Simulation summary

1. Sr$_{2}$Ru$_{4}$Si$_{3}$Ge [Amm2, orthorhombic], at 7.5 GPa: r2SCAN lattice parameter along the a axis 5.945 Å, lattice parameter b 5.942 Å, lattice parameter c 9.739 Å, density 7.109 g/cc, average distance from each atom to its closest neighbor 2.523 Å, minimum first-shell distance around Ru 2.340 Å
2. Mg5ZnO6 [P-4m2], at 6 GPa: r2SCAN lattice parameter along the a axis 5.480 Å, lattice parameter c 5.472 Å, density 2.859 g/cc, average distance from each atom to its closest neighbor 1.932 Å, minimum first-shell distance around Zn 1.957 Å, longest Zn–neighbour distance in the first coordination sphere 1.957 Å
3. Mg$_{3}$Pt$_{2}$PdGa$_{3}$ [P$\bar{6}$2m, hexagonal]: r2SCAN lattice parameter along the a axis 6.854 Å, lattice parameter c 3.717 Å, density 8.551 g/cc, average distance from each atom to its closest neighbor 2.633 Å
4. orthorhombic Sb$_{2}$Se$_{3}$ [Pnma, orthorhombic], -2% biaxial strain in the (100) plane: HSE06+D3 lattice parameter along the a axis 12.36 Å, lattice parameter b 3.884 Å, lattice parameter c 11.32 Å, density 5.871 g/cc, average distance from each atom to its closest neighbor 2.627 Å, minimum first-shell distance around Se 2.586 Å [experiment: Sb2Se3 (Pnma): a = 11.68 Å (300 K, on the paper's own axes); unstrained Sb2Se3 (orthorhombic, Pnma): density 5.81 g/cm³]
5. InTaSe$_{4}$ [P2/c, monoclinic]: PBEsol lattice parameter along the a axis 5.846 Å, lattice parameter b 7.639 Å, lattice parameter c 6.484 Å, density 7.028 g/cc, average distance from each atom to its closest neighbor 2.560 Å, β angle of the conventional unit cell 93.54 degrees
6. InAlSe$_{2}$Te [Cm, monoclinic], +1.6% biaxial strain in the (001) plane: r2SCAN+D3(BJ) lattice parameter along the a axis 7.031 Å, lattice parameter b 3.920 Å, lattice parameter c 9.647 Å, density 5.337 g/cc, average distance from each atom to its closest neighbor 2.615 Å, minimum first-shell distance around Te 2.815 Å
7. CdY2Ag [P4/mmm]: r2SCAN lattice parameter along the a axis 3.665 Å, lattice parameter c 7.431 Å, density 6.624 g/cc, average distance from each atom to its closest neighbor 3.165 Å, minimum first-shell distance around Ag 3.140 Å, longest Ag–neighbour distance in the first coordination sphere 3.140 Å
8. BeZnTe$_{2}$ [P$\bar{4}$m2, tetragonal], +0.75% uniaxial strain along [001]: r2SCAN lattice parameter along the a axis 4.142 Å, lattice parameter c 5.971 Å, density 5.343 g/cc, average distance from each atom to its closest neighbor 2.520 Å, minimum first-shell distance around Te 2.484 Å, longest Te–neighbour distance in the first coordination sphere 2.625 Å